Crystal; System; Method; Remark; Common logarithm of an upper bound to k in s⁻¹ at 300 °C, N2 bath gas at 100 Pa
gas-phase reaction NbCl5 → NbCl4 + Cl; -; a collision-limit estimate on PBE0-D3(BJ) with Lindemann falloff; not checked against measurements; -8.3
gas-phase reaction CH3NCNCH3 → CH3NC + CH3N; -; a collision-limit estimate on CCSD(T)//PBE0-D3(BJ) with Lindemann falloff; "not checked against measurements; the products need a change of spin"; -11.0
the gas-phase reaction Zr(N(CH3)2)4 → Zr(N(CH3)2)3(CH3N) + CH3; -; a collision-limit estimate on ωB97M-V//PBE0-D3(BJ) with Lindemann falloff; not checked against measurements; -12.5
the gas-phase reaction HI → H + I; -; a collision-limit estimate on ωB97M-V//PBE0-D3(BJ) with Lindemann falloff; not checked against measurements; -18.8
the gas-phase reaction Rh(MeCp)(chd) → Rh(chd) + MeCp; chd: 1,3-cyclohexadiene; a collision-limit estimate on CCSD(T)//PBE0-D3(BJ) with Lindemann falloff; "not checked against measurements; a structure keeps a stray imaginary mode"; -21.6
gas-phase reaction SiI3N(CH3)2 → SiI2N(CH3)2 + I; -; a collision-limit estimate on ωB97M-V//PBE0-D3(BJ) with Lindemann falloff; not checked against measurements; -8.0
gas-phase reaction Mo(CH2CHCH2)Cp(CO)2 → Mo(CH2CHCH2)(CO)2 + Cp; -; a collision-limit estimate on ωB97M(2)//PBE0-D3(BJ) with Lindemann falloff; "not checked against measurements; far from the other functionals; a ground state's spin is unsure"; -25.6
gas-phase reaction Al(hfac)Cl2 → AlCl2 + hfac; hfac: hexafluoroacetylacetonate; a collision-limit estimate on PBE0-D3(BJ) with Lindemann falloff; not checked against measurements; -29.5
the gas-phase reaction Mo(C6H6)(CO)3 → Mo(CO)3 + C6H6; -; a collision-limit estimate on CCSD(T)//PBE0-D3(BJ) with Lindemann falloff; not checked against measurements; -6.6
the gas-phase reaction Si3H8 → Si2H6 + SiH2; -; transition-state theory on ωB97M-V with Lindemann falloff; "this method missed its lab check on main-group rates; the saddle lies below the separated products"; -3.0
the gas-phase reaction WF4 → WF3 + F; -; a collision-limit estimate on PBE0-D3(BJ) with Lindemann falloff; "not checked against measurements; the products need a change of spin"; -27.9
the gas-phase reaction CHCF → CCF + H; -; a collision-limit estimate on ωB97M-V//PBE0-D3(BJ) with Lindemann falloff; not checked against measurements; -36.7
gas-phase reaction PF3 → PF2 + F; -; a collision-limit estimate on ωB97M-V//PBE0-D3(BJ) with Lindemann falloff; not checked against measurements; -36.2
the gas-phase reaction Ru(CH2CHCHCH2)(PhEt) → Ru(CH2CHCHCH2) + PhEt; PhEt: ethylbenzene; a collision-limit estimate on ωB97M-V//PBE0-D3(BJ) with Lindemann falloff; "not checked against measurements; unsure, as CCSD(T) disagrees"; -7.5
gas-phase reaction Mo(N(CH3)2)4 → Mo(N(CH3)2)3 + N(CH3)2; -; a collision-limit estimate on r2SCAN-D4//PBE0-D3(BJ) with Lindemann falloff; "not checked against measurements; the products need a change of spin"; -3.3
the gas-phase reaction SiF3CH3 → SiF3CH2 + H; -; a collision-limit estimate on ωB97M-V//PBE0-D3(BJ) with Lindemann falloff; not checked against measurements; -21.8
the gas-phase reaction CH3N(CH3)CH2CHNCH3 → CH3N(CH3)CH2CHN + CH3; -; a collision-limit estimate on r2SCAN-D4//PBE0-D3(BJ) with Lindemann falloff; not checked against measurements; -6.3
the gas-phase reaction CH3CH(CH3)NCHCHO → CH3C(CH3)NCHCHO + H; -; a collision-limit estimate on r2SCAN-D4//PBE0-D3(BJ) with Lindemann falloff; not checked against measurements; -9.2
the gas-phase reaction Al(N(CH3)2)2(MeCp) → Al(N(CH3)2)2 + MeCp; -; a collision-limit estimate on ωB97M(2)//PBE0-D3(BJ) with Lindemann falloff; not checked against measurements; -8.3
gas-phase reaction TaH3Cp2 → TaHCp2 + H2; -; a collision-limit estimate on r2SCAN-D4//PBE0-D3(BJ) with Lindemann falloff; "not checked against measurements; the products need a change of spin"; 5.7
gas-phase reaction cod → cyclo[CCH2CH2CHCHCH2CH2CH] + H; cod: 1,5-cyclooctadiene; a collision-limit estimate on ωB97M-V//PBE0-D3(BJ) with Lindemann falloff; not checked against measurements; -22.4
gas-phase reaction CH3CH2OH → CH3CHOH + H; -; a collision-limit estimate on CCSD(T)//PBE0-D3(BJ) with Lindemann falloff; not checked against measurements; -18.8
the gas-phase reaction SiCl3CH2CHCH2 → SiCl3CHCHCH2 + H; -; a collision-limit estimate on ωB97M(2)//PBE0-D3(BJ) with Lindemann falloff; not checked against measurements; -16.3
gas-phase reaction PtI2 → PtI + I; -; a collision-limit estimate on PBE0-D3(BJ) with Lindemann falloff; "not checked against measurements; spin-orbit coupling is treated only roughly"; -11.4